formula & symmetry & case & functional & magnetic moment [μB/atom] \\
\hline
Co & P6/mmm & (10-10) surface, 11.2 Å film & HSE06 & 1.9 \\